Computed values

r²SCAN+rVV10 predicts that monoclinic HgTl4OSe (space group P21/m) has a ΔE_f of -0.43 eV atom⁻¹.
r²SCAN gives CaY2Sc (space group R3m) a ΔE_f of 0.11 eV atom⁻¹.
r²SCAN predicts that monoclinic K3TmF6 (space group P21/c) has a ΔE_f of -3.62 eV atom⁻¹.
r²SCAN+rVV10 gives monoclinic C14H10N2 (space group P21/c) a ΔE_f of 0.01 eV atom⁻¹.
r²SCAN gives ZrRhPdIn (space group F-43m) a ΔE_f of -0.76 eV atom⁻¹.
r²SCAN predicts that Na2Ga2SeS2 (space group C2/m) has a ΔE_f of -1.07 eV atom⁻¹.
r²SCAN predicts that rhombohedral LaPdO3 (space group R-3c) has a ΔE_f of -2.13 eV atom⁻¹.
r²SCAN gives tetragonal AgGa8 (space group I4/mmm) a ΔE_f of 0.13 eV atom⁻¹.
r²SCAN+U gives Li2CaMoF8 (space group I-4) a ΔE_f of -3.27 eV atom⁻¹.
In the lab, NaWF6 (phase not stated) shows a formation enthalpy of -2211 kJ/mol (single crystal). r²SCAN+U+rVV10 gives triclinic NaWF6 (space group P-1) a ΔE_f of -2.87 eV atom⁻¹.
r²SCAN predicts that monoclinic LiAgF2 (space group C2/m) has a ΔE_f of -2.14 eV atom⁻¹.
r²SCAN+rVV10 predicts that triclinic C16H17IN2O3 (space group P-1) has a ΔE_f of -0.21 eV atom⁻¹.
r²SCAN+rVV10 gives tetragonal Cs3Pu2Cl7 (space group I4/mmm) a ΔE_f of -2.29 eV atom⁻¹.
r²SCAN predicts that ZrTiRh2Sb2 (space group Pm) has a ΔE_f of -1.03 eV atom⁻¹.
r²SCAN gives tetragonal Ca2MgCu3As4 (space group P-4m2) a ΔE_f of -0.67 eV atom⁻¹.
r²SCAN predicts that orthorhombic Y3Ni2Zn9 (space group Immm) has a ΔE_f of -0.37 eV atom⁻¹.